Calculated properties

[r2SCAN] In2Bi2SO5 (P1): static dielectric constant = 30.7
[r2SCAN] In3LuO4F4 (P1): static dielectric constant = 12.1
[r²SCAN+D3(BJ)] CaGeO3 perovskite (Pnma), -1.5% biaxial strain in the (100) plane: static dielectric constant = 15.7 [experiment: CaGeO3 (perovskite, Pnma): static permittivity = 25 (approximate, decompressed high-pressure phase, infrared reflectivity)]
[PBEsol] potassium cadmium tin sulfide (K2CdSnS4) (C2), uniaxial [010] strain of +0.8%: static dielectric constant = 9.4
[r2SCAN] AlScZnSSe3 (P1): static dielectric constant = 8.7
[PBEsol] GePbN2O (Cm) (remark: doubtful): static dielectric constant = 13.6
[r2SCAN] Ba2BiSbO6 (R-3), -1% biaxial strain in the (0001) plane: static dielectric constant = 30.2
[PBEsol] chalcopyrite BeCN2 (I-42d): static dielectric constant = 7.2